DFT results

* gaseous Zr(OH)2, name: dihydroxozirconium: PBE0-D3(BJ)//ωB97X-D3(BJ) (remark: not checked against measurements; a ground state's spin is unsure) adiabatic ionization potential 6.12 eV, EA_v 0.41 eV, adiabatic electron affinity (EA_a) 0.45 eV
* the reaction SiHF2* → SiHF* + F* on Ir(211): r2SCAN+rVV10//rev-vdW-DF2 (remark: not checked against measurements) reaction energy with each species adsorbed separately 0.27 eV
* clean Cu(100), ordered monolayer of the alkyne C6H10 (R-C≡CH → RCC* + ½ H2, R = butyl), coverage 3.94 molecules nm⁻², 1 per surface cell: rev-vdW-DF2 number of gauche defects in the chains 0 per cell, average number of bonds anchoring the adsorbate to the surface 6 per molecule, average C–Cu bond length (molecule–surface) 2.13 Å
* reaction RhCp(CO)2* → Rh(CO)2* + (Cp)* on Rh(111) precovered with 1.3 (Cp) per nm², 1.57 nm² of surface per periodic cell: RPBE//rev-vdW-DF2 (remark: DFT didn't follow the whole path; the clean surface's value is doubtful) change in transition-state energy from the clean surface, with both energies relative to the gas 0.30 eV
* adlayer of C* on ScSi(010) (Sc/Si termination, c < a < b), 1.16 nm² of surface per periodic cell: rev-vdW-DF2 (remark: the surface itself rearranges; may be far too high, as forms that rebuild the surface were set aside) work function for an areal density of 10.3 adsorbates per nm² 3.23 eV, layer-averaged Bader charge of the adsorbates at a surface density of 10.3 nm⁻² -2.33 e
* AlN (wurtzite), La content 16.7% of cation sites, (0001) film, biaxial strain ε = +3%, one Al40La8N48 quasirandom cell, lowest-lying unconstrained +P to −P path found, 48 f.u.: DFT (LDA) (remark: not checked against measurements) transition-state energy for polarization switching, relative to the initial polar state 40.0 meV per formula unit
* a shorted capacitor of polar (Pca21) Hf0.5Zr0.5O2 (111) between Ru(0001) electrodes, 6 cation planes thick, ordered alloy, hcp Ru strained to fit the film, abrupt single-domain model, polarization counted from cubic fluorite, with Y in place of all the outermost cations and 1/2 O removed for each outermost cation at its top interface, polarized away from the top interface: LDA on r2SCAN+rVV10 geometries (remark: not checked against measurements) change in electron barrier height at the top interface relative to the stoichiometric interface 0.66 eV
* InGaZnO4 (P2/m), W on In's site, with its cations ordered, on the In site with 6 O neighbours at a mean 2.19 Å, net spin 0 μB at charge +3 and 1 μB at charge +2: DD-r2SCAN (remark: such values missed their lab check) vertical optical emission energy, conduction band to defect, charge +3 before capture 0.34 eV, vertical photoionization energy for electron emission from charge state +2 2.77 eV, vertical emission energy for radiative hole capture at charge state +2 1.32 eV, vertical absorption energy for exciting a valence band electron to the defect at charge +3 3.75 eV
* Σ83 (735)[11-2] symmetric tilt grain boundary in diamond-cubic Si: DFT-r2SCAN distance of closest approach between Si atoms 2.28 Å
* SiC (F-43m), under uniaxial tension along [111], all other stress components relaxed: DFT-r2SCAN ΔV/V0 at 1% tensile strain 0.8 %, ΔV/V0 at 2.5% tensile strain 2.1 %, ΔV/V0 at 5% tensile strain 4.4 %, ΔV/V0 at 7.5% tensile strain 6.7 %, ΔV/V0 at 10% tensile strain 9.0 %, ΔV/V0 at 12.5% tensile strain 11.5 %
* Si3N4/GaN(1-100) interface, N atom (bonded to 2 Si at 1.69 to 1.72 Å and 1 Ga at 1.91 Å; 0.9 Å into the amorphous Si3N4 from the interface) in a stack: PBEsol ΔSCF on HSE06 geometries (remark: atoms' shifts narrowly missed their lab check; one small model of the interface; includes this model's interface dipole) EB − ⟨EB⟩ for N 1s (average taken inside the GaN) -0.79 eV, initial-state contribution to the N 1s core-level shift relative to the mean line inside the GaN -1.41 eV, N 1s binding-energy shift due to final-state effects (reference: average line inside the GaN) 0.62 eV
* free-standing (-101) slab of monoclinic (P21/c) HfO2 with 12 cation layers, clean slab: r2SCAN+rVV10 (remark: not checked against measurements) mean cation q_Bader (cation layer 1 from the surface, two-face average) 2.58 e, mean cation q_Bader (cation layer 2 from the surface, two-face average) 2.65 e, mean cation q_Bader (cation layer 3 from the surface, two-face average) 2.65 e, mean cation q_Bader (cation layer 4 from the surface, two-face average) 2.65 e, mean cation q_Bader (cation layer 5 from the surface, two-face average) 2.65 e, mean cation q_Bader (cation layer 6 from the surface, two-face average) 2.65 e